Computed values

Formula	Symmetry	Method	Bulk elastic modulus [GPa]	observed
cubic perovskite LiBaF3	-	DFT (r2SCAN)	80	bulk modulus 74.24 GPa (single crystal, 293 K, adiabatic, ultrasonic pulse)
Sb4Se3	R-3m	r²SCAN+rVV10	36	-
La3Pd2PtSn3	P-62m	DFT (r2SCAN)	92	-
tetragonal Hf2MnPd9	P4/mmm	DFT (r2SCAN)	179	-